Task: estimate the r2SCAN result for Ca2Mn2N3 in C2/m, #12.
Answer: real permittivity ε′ at 633 nm 6.8 and imaginary part of the dielectric function at 633 nm 14

Q: What does r2SCAN give for Sr2Pt4GaSn3 in P-4m2?
A: The real permittivity ε′ at 633 nm is -8.6 and the imaginary part of the dielectric function at 633 nm is 14.

Q: What does r2SCAN give for Mg2Ru2Ga in P4/mbm, #127?
A: The real permittivity ε′ at 633 nm is -0.61 and the imaginary part of the dielectric function at 633 nm is 20.

Q: What does r2SCAN+rVV10 give for BaRuAs in P4/nmm, #129?
A: The real permittivity ε′ at 633 nm is 1.1 and the imaginary part of the dielectric function at 633 nm is 10.

Q: What does r2SCAN give for Ba5Rh2Zn5 in C2/m, #12?
A: The real permittivity ε′ at 633 nm is -4.1 and the imaginary part of the dielectric function at 633 nm is 14.

Task: estimate the r2SCAN result for Hf2Ni2Al in Cmmm, #65.
Answer: real permittivity ε′ at 633 nm -0.23 and imaginary part of the dielectric function at 633 nm 16

Task: estimate the r2SCAN result for TiGeSe in P4/nmm, #129.
Answer: real permittivity ε′ at 633 nm 16 and imaginary part of the dielectric function at 633 nm 22

Task: estimate the r2SCAN result for Sc2TiAuN in P4/mmm.
Answer: real permittivity ε′ at 633 nm 9.0 and imaginary part of the dielectric function at 633 nm 21

Q: What does r2SCAN give for Y2Co2B2C in C2/m?
A: The real permittivity ε′ at 633 nm is 2.5 and the imaginary part of the dielectric function at 633 nm is 17.

Task: estimate the r2SCAN result for HfTi2AlC in P4/mmm, #123.
Answer: real permittivity ε′ at 633 nm 16 and imaginary part of the dielectric function at 633 nm 19

Task: estimate the r2SCAN result for Ag5BiS5 in C2/m.
Answer: real permittivity ε′ at 633 nm 5.4 and imaginary part of the dielectric function at 633 nm 4.4

Q: What does r2SCAN give for CaPd2AsP in I4/mmm, #139?
A: The real permittivity ε′ at 633 nm is -5.4 and the imaginary part of the dielectric function at 633 nm is 11.

Task: estimate the r2SCAN result for LaCuGa in P-6m2, #187.
Answer: real permittivity ε′ at 633 nm -4.7 and imaginary part of the dielectric function at 633 nm 14

Q: What does r2SCAN give for Sc2Ni3Ge4 in Cmce, #64?
A: The real permittivity ε′ at 633 nm is -1.2 and the imaginary part of the dielectric function at 633 nm is 19.

Q: What does r2SCAN give for Y2Ta2GeSi in P4mm?
A: The real permittivity ε′ at 633 nm is 6.8 and the imaginary part of the dielectric function at 633 nm is 19.

Task: estimate the r2SCAN result for Ti2WFe5B2 in P4/mbm, #127.
Answer: real permittivity ε′ at 633 nm 22 and imaginary part of the dielectric function at 633 nm 39

Q: What does r2SCAN give for BaCaCuGe3 in Fmmm, #69?
A: The real permittivity ε′ at 633 nm is 8.5 and the imaginary part of the dielectric function at 633 nm is 19.

Task: estimate the r2SCAN result for Pt5InSn in P4/mmm.
Answer: real permittivity ε′ at 633 nm -2.0 and imaginary part of the dielectric function at 633 nm 26

Task: estimate the r2SCAN result for CaMgIrSn in Cmc21.
Answer: real permittivity ε′ at 633 nm -2.8 and imaginary part of the dielectric function at 633 nm 11

Task: estimate the r2SCAN result for Y2Pt3CuSi4 in P-4m2.
Answer: real permittivity ε′ at 633 nm -4.4 and imaginary part of the dielectric function at 633 nm 10

Task: estimate the r2SCAN result for SrRh3Sn2 in P6/mmm.
Answer: real permittivity ε′ at 633 nm -9.3 and imaginary part of the dielectric function at 633 nm 15

Task: estimate the r2SCAN result for Sc2ZrPt3 in Cmmm.
Answer: real permittivity ε′ at 633 nm -6.7 and imaginary part of the dielectric function at 633 nm 8.0

Q: What does r2SCAN give for La5Si3O in P6_3/mcm, #193?
A: The real permittivity ε′ at 633 nm is 8.5 and the imaginary part of the dielectric function at 633 nm is 12.

Q: What does r2SCAN give for RhIn3 in Pnma?
A: The real permittivity ε′ at 633 nm is 2.1 and the imaginary part of the dielectric function at 633 nm is 25.